First-principles data

* InP (space group R-3m): r2SCAN theoretical smallest direct gap 0.939 eV; vs experimental value: InP (F-43m): band gap 1.35 eV (300 K)
* HfZrO4 (space group Pmmn), (001) biaxial strain, ε_∥ = +1.6%, ε_⊥ = 0: PBE theoretical smallest direct gap 4.057 eV
* TiSi3O8 (space group C2/m), on the lattice of GeSi3O8: PBE theoretical smallest direct gap 1.832 eV
* Zn3S2Se (space group P3m1): PBEsol theoretical smallest direct gap 1.423 eV